{"formula": "InP", "case": "point defect Be_In, charge -1, no free-carrier scattering, 1e20 defects/cm³", "xc": "r²SCAN + T-matrix and Boltzmann transport", "remark": "this method missed its lab check on dopants that give free carriers; the defect's scattering is probably a little low", "k_L (T = 200 K) [W/m-K]": 41.5, "k_L (T = 400 K) [W/m-K]": 23.6, "k_L (T = 600 K) [W/m-K]": 16.0}
{"formula": "O2 adsorbed on Ir(211)", "xc": "optB88-vdW//rev-vdW-DF2", "remark": "the same calculation in rev-vdW-DF2 missed its lab check", "E_ads (negative if bound) [eV]": -2.58, "ΔE_f [H2O(g)/H2(g) reference] [eV]": 2.19}
{"formula": "Be–Zr pair (neutral atoms, isolated)", "case": "lowest electronic state found, classical scattering by the repulsive part of the potential, by centre-of-mass energy", "xc": "scalar-relativistic LDA", "remark": "not checked against measurements", "momentum-transport cross section for collisions at 100 eV [Å²]": 2.22, "momentum-transport cross section for collisions at 300 eV [Å²]": 1.20, "momentum-transport cross section for collisions at 1000 eV [Å²]": 0.524, "momentum-transport cross section for collisions at 3000 eV [Å²]": 0.208}
{"formula": "the gas-phase reaction Mg(iBu)Cl → MgCl + iBu", "xc": "a collision-limit estimate on PBE0-D3(BJ)", "remark": "not checked against measurements", "log10(k∞,max/s⁻¹) at 200 °C": -7.4, "log10(k∞,max/s⁻¹) at 300 °C": -2.8, "log10(k∞,max/s⁻¹) at 400 °C": 0.4}